DFT results

When an aluminum-on-platinum substitution (Al_Pt) in In₃Pt₂ (P3̄m1) (substituted fraction x = 1/12) is calculated with SevenNet-l3i5 (machine-learned potential), the ΔE_sub is 1.19 eV.
When an arsenic-on-phosphorus substitution (As_P) in diphosphorus trisulfide (Pmn2₁) (substituted fraction x = 1/16) is calculated with r2SCAN+rVV10 (remark: doubtful: it includes the strain energy of another functional's geometry), the ΔE_sub is 0.07 eV.
When Ba substituting for Cs (8-fold site) in Cs3MnH5 (I4/mcm) (1 in 12) is calculated with DFT-r2SCAN, the ΔE_sub is -0.23 eV.
When a sodium-on-calcium substitution (Na_Ca) in Al₅CaRh (P4/mmm) (substituted fraction x = 1/4) is calculated with DFT-r2SCAN, the ΔE_sub is 1.51 eV.
When a germanium-on-aluminum substitution (Ge_Al) (site 3 of 3) in Al₃Ga₂In₂N₇ (Cm) (substituted fraction x = 1/6) is calculated with DFT-r2SCAN, the ΔE_sub is 4.09 eV.
We ran PET-OMat-S (machine-learned potential) on a palladium-on-ruthenium substitution (Pd_Ru) in CeRuSi₃ (I4mm) (substituted fraction x = 1/5) and found that its ΔE_sub is 0.04 eV.
When a copper-on-iridium substitution (Cu_Ir) in IrMo₆Pt (Pm3̄) (substituted fraction x = 1/4) is calculated with PET-OMat-S (machine-learned potential), the ΔE_sub is 1.09 eV.
When a lutetium-on-indium substitution (Lu_In) (11-fold site) in In₃Ni₂ (P3̄m1) (substituted fraction x = 1/18) is calculated with MACE-MPA-0 (machine-learned potential), the ΔE_sub is -0.54 eV.
We ran DFT-HSE06 on a selenium-on-arsenic substitution (Se_As) (site 2 of 4) in As₂BaIn₂ (P2/m) (substituted fraction x = 1/16) (remark: doubtful) and found that its ΔE_sub is 0.02 eV.
When a hydrogen-on-oxygen substitution (H_O) (site 4 of 4) in BaO₆PbZr₂ (Cm) (substituted fraction x = 1/18) is calculated with DFT (LDA) (remark: doubtful: it includes the strain energy of another functional's geometry), the ΔE_sub is 5.32 eV.
When a ruthenium-on-palladium substitution (Ru_Pd) in hexagonal palladium monotelluride (substituted fraction x = 1/16) is calculated with AM05 (remark: doubtful: it includes the strain energy of another functional's geometry), the ΔE_sub is 0.90 eV.
When Ga substituting for Ge (site 2 of 2) in SnGe2SiSe8 (P2) (1 in 8) is calculated with DFT-HSE06 (remark: doubtful: it includes the strain energy of another functional's geometry), the ΔE_sub is 0.44 eV.